First-principles data

Compound	Symmetry	Case	Functional	Remark	Result
W2SnS4Se2	No. 1	Cl-on-S substitution (site 4 of 4), 1 in 16	r2SCAN+rVV10	doubtful: the result may have an error that comes from the set-up or the analysis	mean distance from the doped site to its 3 nearest neighbours 2.713 Å
4Hc-TaSe2	P63mc	Si substituting for Se (site 2 of 4), 12.5% Si	r2SCAN+rVV10	-	mean distance from the doped site to its 3 nearest neighbours 2.513 Å; change in volume per atom -4.087 %
Ba2Zn2O2SeTe	No. 156	I-on-Se substitution, 1 in 4	r²SCAN	-	mean distance from the doped site to its 3 nearest neighbours 3.444 Å; change in volume per atom 2.915 %
1T-NbS2	P-3m1	C substituting for S, 2.78% C	r2SCAN+rVV10	-	mean distance from the doped site to its 3 nearest neighbours 2.025 Å
hexagonal yttrium disilicide	-	Li-on-Si substitution, 2.78% Li	r²SCAN	doubtful: the k-mesh, or the interpolation on it, may be too coarse	mean distance from the doped site to its 3 nearest neighbours 2.388 Å
LiBaBO3	No. 14	Ga-on-B substitution, 1 in 8	HSE	doubtful: a label or description may not fit the structure that was computed	mean distance from the doped site to its 3 nearest neighbours 1.799 Å
epsilon-gallium(II) selenide	-	Pt-on-Se substitution (site 2 of 2), 25% Pt	rVV10	-	mean distance from the doped site to its 3 nearest neighbours 2.511 Å; change in volume per atom -5.550 %
β-arsenic tritelluride	No. 166	Cr-on-Te substitution (3-fold site), 1 in 21	r2SCAN+rVV10	-	mean distance from the doped site to its 3 nearest neighbours 2.676 Å; change in volume per atom -2.134 %
AlB2-type NbB2	P6/mmm	Br substituting for B, 1 in 16	r²SCAN	-	mean distance from the doped site to its 3 nearest neighbours 2.564 Å; change in volume per atom 11.56 %
IrGaO4	I41md	C substituting for O (next to 2 Ga and 1 Ir), 6.25% C	r²SCAN	doubtful: the result may have an error that comes from the set-up or the analysis	mean distance from the doped site to its 3 nearest neighbours 2.068 Å
SnNbVS6	No. 156	P-on-S substitution (site 5 of 6), 4.17% P	r2SCAN+D3(BJ)	-	mean distance from the doped site to its 3 nearest neighbours 2.466 Å
Ba3SrNb2O9	No. 164	Sc-on-Nb substitution, 1 in 4	HSE	doubtful: a label or description may not fit the structure that was computed	mean distance from the doped site to its 3 nearest neighbours 2.076 Å
La2FeSnO6	No. 148	Zr-on-La substitution, 1 in 6	r²SCAN	not the ground state	mean distance from the doped site to its 3 nearest neighbours 2.008 Å; change in volume per atom 0.846 %
silver tricyanomethanide (AgC4N3)	No. 46	Hf-on-Ag substitution, 1 in 4	rVV10	-	mean distance from the doped site to its 3 nearest neighbours 2.204 Å; change in volume per atom 5.306 %
ZrSnTeS3	-	Bi-on-S substitution (site 1 of 3) in a sheet, 1 in 18	r²SCAN	doubtful: a label or description may not fit the structure that was computed	mean distance from the doped site to its 3 nearest neighbours 2.824 Å
TiHf2TaSe8	No. 10	Cl-on-Se substitution (site 2 of 4), 1 in 16	r2SCAN+D3(BJ)	doubtful: a reported test of magnetic order or of stability may not show what is said of it	mean distance from the doped site to its 3 nearest neighbours 2.683 Å
rhombohedral barium bismuthate	-	Zr-on-Ba substitution, 1 in 8	r²SCAN	-	mean distance from the doped site to its 3 nearest neighbours 2.039 Å; change in volume per atom 0.462 %
Pd3Sn2S2	No. 199	Bi-on-Sn substitution, 1 in 8	r²SCAN	-	mean distance from the doped site to its 3 nearest neighbours 2.803 Å
rhombohedral graphite (carbon)	No. 166	substitutional Cl, 1 in 50	r2SCAN+rVV10	doubtful: a reported test of magnetic order or of stability may not show what is said of it	mean distance from the doped site to its 3 nearest neighbours 1.772 Å
Nb4AlC3 MAX phase	-	Cd-on-Nb substitution (3-fold site), 4.17% Cd	r²SCAN	doubtful	mean distance from the doped site to its 3 nearest neighbours 2.635 Å
In4Se3S	No. 156	Br-on-Se substitution (site 3 of 3), 16.7% Br	r2SCAN+D3(BJ)	-	mean distance from the doped site to its 3 nearest neighbours 2.925 Å; change in volume per atom -0.071 %
Ge4SSe3	No. 6	Ga-on-Ge substitution (site 3 of 4), 25% Ga	r2SCAN+rVV10	doubtful: two programs disagree under rev-vdW-DF2	mean distance from the doped site to its 3 nearest neighbours 2.464 Å
post-titanite CaGe2O5	-	Si-on-O substitution (site 3 of 4), 1 in 20	HSE	-	mean distance from the doped site to its 3 nearest neighbours 1.887 Å; change in volume per atom 10.28 %
InBP2	R3m	S substituting for P (next to 3 B), 25% S	r²SCAN	doubtful: the result may have an error that comes from the set-up or the analysis	mean distance from the doped site to its 3 nearest neighbours 2.313 Å